Calculated properties

With r²SCAN ΔSCF on r²SCAN+rVV10 geometries, we obtain for a surface Al atom (bonded to 6 O; 1.7 Å below the adsorbate-free surface's top heavy atom) beside reacted HBr (split into Br (on Al) and H (on O)) on hydroxylated α-Al2O3(1-102) (4.1 terminal OH/nm², 4.1 bridging OH/nm²) (θ = 0.82 nm⁻²) (remark: its lab check passed, but had no case like this; other products may be lower) an Al 2p3/2 relative binding energy (substrate line set to zero) of 0.29 eV, an Al 2p3/2 initial-state shift vs. the substrate line of 0.05 eV and a final-state relaxation term in BE(Al 2p3/2) − BE(substrate Al 2p3/2) of 0.24 eV. Calculations on an Al atom (bonded to 2 C and Cl, and to O of the surface) of intact adsorbed [AlMe2Cl]2 on α-cristobalite SiO2(101) with 4.9 Q³ silanols/nm² (θ = 0.61 nm⁻²) with PBEsol ΔSCF on r²SCAN+rVV10 geometries (remark: not checked against measurements; partly dissociated, with a bond stretched by over 18%) yield a core-level Al 2p3/2 binding-energy shift (relative to Al bonded to 2 C and 2 Cl in gaseous [AlMe2Cl]2) of -0.61 eV. Calculations on an Al atom (bonded to 2 C and Cl, and to O of the surface) of intact adsorbed AlMe2Cl on AlN(10-10) with one OH adsorbed at each top-layer Al site and one H at each top-layer N site (θ = 1.08 nm⁻²) with HSE06 ΔSCF on r²SCAN+rVV10 geometries (remark: its lab check passed, but had no case like this; the surface is metastable, as it has a lower form) yield an Al 2p3/2 relative binding energy (substrate line set to zero) of -0.41 eV. Calculations on an Al atom (bonded to 3 Cl, and to Ge of the surface) of intact adsorbed AlCl3 on (100)-oriented Si0.5Ge0.5 with a bare surface (tilted dimers, p(2×2) superstructure) (θ = 0.82 nm⁻²) with r²SCAN ΔSCF on r²SCAN+rVV10 geometries (remark: not checked against measurements; one random arrangement of the alloy) yield a ΔE_B(Al 2p3/2) relative to Al bound to 3 Cl in AlCl3(g) of -3.22 eV, an initial-state contribution to the aluminum 2p3/2 chemical shift from aluminum with 3 bonded chlorine neighbours in AlCl3 vapour of -0.80 eV and a final-state contribution to the Al 2p3/2 core-level shift relative to Al bonded to 3 Cl in gas-phase AlCl3 of -2.42 eV.